Computed values

silver metasilicate (space group Pmmn) was studied in DFT-r2SCAN, where its lowest ω<sub>opt</sub>(Γ) (< 0 if imaginary) equals 40.08 cm^-1.
Within DFT (LDA), Hg2SSe (space group R3m) is found to have a lowest ω<sub>opt</sub>(Γ) (< 0 if imaginary) of 17.09 cm^-1.
SnSi<sub>5</sub>C<sub>6</sub> (space group C2) was studied in SevenNet-0 (machine-learned potential), where its lowest ω<sub>opt</sub>(Γ) (< 0 if imaginary) equals 178.8 cm^-1.
Within DFT-r2SCAN, C40 tungsten disilicide is found to have a lowest ω<sub>opt</sub>(Γ) (< 0 if imaginary) of 161.8 cm^-1.
Within SevenNet-l3i5 (machine-learned potential), BaPbNb2O6 (space group P4/mmm) is found to have a lowest ω<sub>opt</sub>(Γ) (< 0 if imaginary) of 23.23 cm^-1.
B<sub>4</sub>Al<sub>2</sub>N<sub>5</sub>P (space group P3m1) was studied in MACE-MPA-0 (machine-learned potential), where its lowest ω<sub>opt</sub>(Γ) (< 0 if imaginary) equals 58.05 cm^-1.
Within MACE-MPA-0 (machine-learned potential), Ga<sub>3</sub>LuO<sub>6</sub> (space group R3) is found to have a lowest ω<sub>opt</sub>(Γ) (< 0 if imaginary) of 127.8 cm^-1.
Within DFT-r2SCAN, ordered CdS<sub>0.5</sub>Se<sub>0.5</sub> (space group P3m1) is found to have a lowest ω<sub>opt</sub>(Γ) (< 0 if imaginary) of 28.65 cm^-1.
VW2GeSi5 (space group I4mm) was studied in PET-OMat-S (machine-learned potential), where its lowest ω<sub>opt</sub>(Γ) (< 0 if imaginary) equals 104.2 cm^-1.
LiBaBiTeO6 (space group F-43m) was studied in DFT-PBE, where its lowest ω<sub>opt</sub>(Γ) (< 0 if imaginary) equals -230.8 cm^-1.
A sheet of In2SeS was studied in revPBE+D3(BJ), where its lowest ω<sub>opt</sub>(Γ) (< 0 if imaginary) equals 36.99 cm^-1.
Within DFT-PBE, CsPbCl<sub>2</sub>Br perovskite (space group P4/mmm) (-3% uniaxial strain along [100], other dimensions held) is found to have a lowest ω<sub>opt</sub>(Γ) (< 0 if imaginary) of -39.93 cm^-1.
Within MACE-MPA-0+D3(BJ) (machine-learned potential), ZnSn7O8 (space group I4mm) is found to have a lowest ω<sub>opt</sub>(Γ) (< 0 if imaginary) of 24.04 cm^-1.
Within DFT-PBE, Pb2AlNbO6 (space group P4/mmm) (+1% biaxial strain in the (001) plane) is found to have a lowest ω<sub>opt</sub>(Γ) (< 0 if imaginary) of -146.9 cm^-1.
Within SevenNet-0 (machine-learned potential), Nb<sub>3</sub>VC<sub>4</sub> (space group Pm-3m) is found to have a lowest ω<sub>opt</sub>(Γ) (< 0 if imaginary) of 70.77 cm^-1.
BaCdOS (space group Cmcm) was studied in DFT-PBEsol, where its lowest ω<sub>opt</sub>(Γ) (< 0 if imaginary) equals -45.64 cm^-1, its mean high-frequency relative permittivity equals 5.713 and its polarization-averaged long-wavelength refractive index equals 2.390.
ordered Ge<sub>0.75</sub>Sn<sub>0.25</sub> (space group P-3m1) (+1.6% biaxial strain in the (0001) plane) was studied in GFN1-xTB (tight binding), where its lowest ω<sub>opt</sub>(Γ) (< 0 if imaginary) equals 31.54 cm^-1.
ordered Hg<sub>0.5</sub>Cd<sub>0.5</sub>Se (space group P3m1) (+3% shear strain between [1-100] and [0001]) was studied in Stillinger-Weber (force field), where its lowest ω<sub>opt</sub>(Γ) (< 0 if imaginary) equals 58.58 cm^-1.
Within PET-OMat-S (machine-learned potential), Ge3Si (space group P3m1) (+6.75% shear strain between [0001] and [11-20]) is found to have a lowest ω<sub>opt</sub>(Γ) (< 0 if imaginary) of 63.49 cm^-1.
Within PBE+D3(BJ), Ge<sub>3</sub>C (space group P3m1) is found to have a lowest ω<sub>opt</sub>(Γ) (< 0 if imaginary) of 49.72 cm^-1.
Within DFT (LDA), NiAs-type NiTe (space group P63/mmc) (-1% biaxial strain in the (0001) plane) is found to have a lowest ω<sub>opt</sub>(Γ) (< 0 if imaginary) of 113.7 cm^-1.
Within PW91, FeCoPtNi (space group Pmmm) is found to have a lowest ω<sub>opt</sub>(Γ) (< 0 if imaginary) of 116.5 cm^-1.
Within PET-MAD-S 1.6 (machine-learned potential), CuGaSi (space group P4/nmm) is found to have a lowest ω<sub>opt</sub>(Γ) (< 0 if imaginary) of -70.26 cm^-1.
Within PET-OMAD-S (machine-learned potential), ScZnAlO<sub>4</sub> (space group R3m) is found to have a lowest ω<sub>opt</sub>(Γ) (< 0 if imaginary) of 104.7 cm^-1.
ordered NaMg<sub>0.5</sub>Cd<sub>0.5</sub> (space group P6<sub>3</sub>/mmc) was studied in DFT-PBE, where its lowest ω<sub>opt</sub>(Γ) (< 0 if imaginary) equals 56.46 cm^-1.
Within DFT-PBEsol, ordered ZnSe<sub>0.25</sub>Te<sub>0.75</sub> (space group P-4m2) is found to have a lowest ω<sub>opt</sub>(Γ) (< 0 if imaginary) of 43.78 cm^-1.
Within PET-OMat-S (machine-learned potential), LaHf<sub>3</sub>Bi<sub>5</sub> (space group P-62m) is found to have a lowest ω<sub>opt</sub>(Γ) (< 0 if imaginary) of 12.21 cm^-1.
A freestanding sheet of gallium nitride was studied in DFT (LDA), where its lowest ω<sub>opt</sub>(Γ) (< 0 if imaginary) equals 313.9 cm^-1.
YGaSe<sub>2</sub>H<sub>2</sub> (space group Pmm2) was studied in PET-MAD-S 1.6 (machine-learned potential), where its lowest ω<sub>opt</sub>(Γ) (< 0 if imaginary) equals -740.1 cm^-1.
Zr<sub>5</sub>AuSn<sub>3</sub> (space group P6<sub>3</sub>/mcm) was studied in SevenNet-l3i5 (machine-learned potential), where its lowest ω<sub>opt</sub>(Γ) (< 0 if imaginary) equals -35.11 cm^-1.
zinc silicon nitride (space group R3m) (+1.6% biaxial strain in the (0001) plane) was studied in PBE+D3(BJ), where its lowest ω<sub>opt</sub>(Γ) (< 0 if imaginary) equals 166.3 cm^-1.
Within PET-OMAD-S (machine-learned potential), antimony trifluoride (space group Fm-3m) is found to have a lowest ω<sub>opt</sub>(Γ) (< 0 if imaginary) of -206.3 cm^-1.